Calculated properties

TiWO5 (space group Pmn21) | r2SCAN | volume: 13.2 Å^3/atom
Ga2NP (space group P3m1) | r²SCAN+D3(BJ) | formation energy from the elements: -0.09 eV/atom
Sr3Si2Sb4 (space group C2/c) | SevenNet-l3i5 (machine-learned potential) | formation energy from the elements: -0.59 eV/atom
2H-MoTe₂, uniaxial strain ε = -2% along [112̄0] | vdW-DF-cx | energy difference ΔE with respect to the unstrained lattice: 4.149 meV per atom | uniaxial stress (tension positive): -2.671 GPa